Computed values

Task: estimate the transition-state theory on rev-vdW-DF2//r2SCAN+rVV10 (no better than guessing on published processes) result for the initial uptake of (ethylcyclopentadienyl)(pyrrolyl)ruthenium after the inhibitor aniline (100 Pa; a full layer wherever it stays) on clean Ru(0001) compared with amorphous SiO2 with an OH density of 4.1 nm⁻² (gas-phase precursor at a pressure of 10 Pa) (remark: this method missed its lab check on sticking probabilities; first steps on ideal surfaces, not a film's selectivity; one patch of a glass that a learned potential made; the limits are for a further step that takes 1 s or no time; the slab has a lower form; this approach missed its lab check on selectivity; uptake on Ru(0001) may be too high; uptake on SiO2 is rough).
Answer: lower limit of log10 of the uptake rate on Ru(0001) over that on SiO2 (150 °C) 0.0 and upper limit of log10 of the uptake rate on Ru(0001) over that on SiO2 (150 °C) 6.9